Simulation summary

PBEsol run on ZrNiGe2 [P4/nmm, No. 129], titanium incorporated on the zirconium sublattice (TiZr), 1 in 8 finished: N(E) within ~0.4 eV of EF = 0.645 states/eV per atom
LDA run on V2In [I4/mmm], (100) surface, 6.3 Å film finished: N(E) within ~0.2 eV of EF = 1.459 states/eV per atom
Stillinger-Weber (force field) run on Hg2Zn4S2Te3Se [Cm, No. 8] finished: VRH shear modulus G = 25.70 GPa, VRH-averaged elastic modulus E = 68.75 GPa, highest Gamma-point phonon wavenumber of the calculated cell = 407.0 1/cm, mixing enthalpy with respect to P3m1 HgZn2SSe2 and P3m1 HgZn2STe2 = 4.24 meV per atom, Poisson's ratio from the Hill-averaged bulk and shear moduli = 0.338, polycrystalline longitudinal elastic wave velocity vl = 4.072 km/s
OFR2 run on rutile-type tungsten dioxide(101) surface, 4.7 Å film finished: N(E) within ~0.2 eV of EF = 0.267 states/eV per atom
r²SCAN+rVV10 run on zinc tungstate(001) surface [P2_1/c, No. 14], 7.7 Å film finished: electron affinity (EA) = 4.93 eV
DSH run on InAl4PAs4 [R3m, No. 160], germanium incorporated on the arsenic sublattice (GeAs) (site 3 of 4), 1 in 16 (remark: doubtful: the k-mesh, or the interpolation on it, may be too coarse) finished: calculated max. energy gap near EF = 1.227 eV, net spin magnetisation per cell = 0.000 Bohr magnetons, maximum local spin moment = 0.000 Bohr magnetons
optB88-vdW run on CuFe2S3 [Pnma, No. 62] (remark: doubtful: the run may have ended in a false, metastable or unconverged electronic or spin state) finished: N(E) within ~0.4 eV of EF = 0.700 states/eV per atom
MACE-MPA-0 (machine-learned potential) run on WCoGe [P31m], Sn substituting for Ge (9-fold site), 1 in 9 finished: substitution energy E_sub = 1.05 eV
r2SCAN run on Hf2Mn3Fe, (10-10) thin film, about 12 Å thick (on the ordered crystal's own axes), with Co for the outermost Mn (remark: doubtful) finished: magnetic moment = 0.57 Bohr magnetons per atom
r²SCAN+SOC run on Sr3CaAl8 [P3m1, No. 156] finished: N(E) within ~0.4 eV of EF = 0.451 states/eV per atom
PBEsol+SOC run on LaZrSbO6 [P312], N substituting for O, 16.7% N finished: net spin magnetisation per cell = 1 Bohr magnetons, maximum local spin moment = 0.544 Bohr magnetons, highest atom-resolved orbital moment mL in absolute value = 0.000 Bohr magnetons
r²SCAN+rVV10 run on dicobalt germanide(100) surface [Pnma, No. 62], 9.9 Å film finished: N(E) within ~0.2 eV of EF = 0.531 states/eV per atom, spin polarization around the Fermi energy = -55.85 %, maximum local spin moment = 1.982 Bohr magnetons
PBEsol run on Ti2NAs(11-20) surface [R3m, No. 160], 7.8 Å film finished: surface formation energy = 2.09 J m-2
MS-PBEl run on Fe3Ir(100) surface [Pmmn, No. 59], 8.0 Å film finished: N(E) within ~0.2 eV of EF = 1.250 states/eV per atom, spin polarization around the Fermi energy = -5.48 %, maximum local spin moment = 2.610 Bohr magnetons
BLYP run on LaZnSi(11-20) surface [P6_3/mmc, No. 194], 6.3 Å film (remark: doubtful: it includes the strain energy of another functional's geometry) finished: surface formation energy = 1.00 J m-2
HSEsol run on Au2Ag3(010) surface [Fdd2, No. 43], 10.5 Å film (remark: doubtful: a label or description may not fit the structure that was computed) finished: N(E) within ~0.2 eV of EF = 0.242 states/eV per atom
CAM-B3LYP run on zinc aluminate spinel [Fd-3m, No. 227], arsenic incorporated on the zinc sublattice (AsZn), 1 in 4 finished: calculated max. energy gap near EF = 4.962 eV, calculated energy separation between the highest filled and lowest empty states = 4.962 eV, net spin magnetisation per cell = 1 Bohr magnetons, maximum local spin moment = 0.435 Bohr magnetons
r2SCAN run on Fr3RbCuAg3 [Fmmm] finished: average distance from Cu to its 8 nearest neighbors = 3.816 Å
HSE06 run on CoPd3 [I4/mmm], (100) surface, 3.8 Å film finished: calculated VBM–CBM gap = 0.00 eV
r2SCAN run on ZrNi5Al4 [P4/mmm], neutral Ni vacancy (site 2 of 3), 40-atom cell finished: largest displacement of a host atom = 0.096 Å
PBEsol run on BaHfWN4(100) surface [P2_1/m, No. 11], 10.8 Å film finished: surface formation energy = 1.07 J m-2
HSE06 run on Ti3MoC3N(11-20) surface [R3m, No. 160], 7.6 Å film (remark: doubtful: it includes the strain energy of another functional's geometry) finished: surface formation energy = 3.31 J m-2
r2SCAN run on Sr2Rh5Zn5 [Pmmm] finished: N(E) within ~0.4 eV of EF = 0.560 states/eV per atom
r2SCAN run on Ta4CuTe4Se4 [F-43m, No. 216] finished: N(E) within ~0.4 eV of EF = 0.689 states/eV per atom
HSE12s run on RhPt2B [Pmmn, No. 59] finished: calculated VBM–CBM gap = 0.00 eV
r2SCAN run on Hf2ZrFe4Ge4 [C2/m, No. 12], neutral hafnium antisite on the germanium site (HfGe) (6-fold site), 33-atom cell finished: average nearest-neighbor outward relaxation at the defect site = 0.089 Å
PET-MAD-S 1.6 (machine-learned potential) run on Zr2AuC [P2_1/m, No. 11], neutral gold monovacancy (VAu), 32-atom cell, from the pure elements finished: E_form = 2.01 eV
PBEsol run on Be12Au [I4/mmm], neutral Be vacancy (site 2 of 3), 52-atom cell, Au-rich finished: E_form = 0.19 eV
optB88-vdW run on BaAlGeF [P4/nmm, No. 129], neutral barium interstitial (Ba_i), 32-atom cell, from the pure elements (remark: doubtful: it includes the strain energy of another functional's geometry) finished: E_form = 3.45 eV
PBEsol run on Ta5Mo4Co, (110) film, about 9 Å thick, with Pt for the outermost Co finished: work function φ = 4.77 eV
SCAN+rVV10 run on YTaN2 [P6_3/mmc, No. 194] finished: N(E) within ~0.4 eV of EF = 0.037 states/eV per atom
PBEsol+D3 run on CsRbLi2Cd2Te4 [C222, No. 21] finished: hole conductivity effective mass (directional harmonic mean) = 0.353 m_e, VRH shear modulus G = 13.29 GPa, VRH-averaged elastic modulus E = 33.46 GPa, highest Gamma-point phonon wavenumber of the calculated cell = 315.7 1/cm, Poisson's ratio from the Hill-averaged bulk and shear moduli = 0.259, polycrystalline longitudinal elastic wave velocity vl = 2.816 km/s